compound; symmetry; method; largest longitudinal-mode acousto-optic figure of merit [10⁻¹⁵ s³/kg]; maximum Brillouin figure of merit n⁷p²/(ρv) [10⁻⁹ m² s/kg]; mean refractive index change per unit pressure [10⁻³ per GPa]; stress-optical constant C_max [per TPa]
bismuth zinc oxide (Bi2ZnO4); C2/m; r²SCAN+rVV10; 48.20; 778.8; 14.60; 21.67
AuIn5Se4S4; Cmm2; r²SCAN+rVV10; 79.14; 1753; 33.45; 27.11
Be2Si2Sb3P; C2; r²SCAN+rVV10; 18.66; 233; -4.71; 28.02
scheelite-type yttrium orthoarsenate; -; r²SCAN+rVV10; 0.17; 9.7; 0.57; 4.15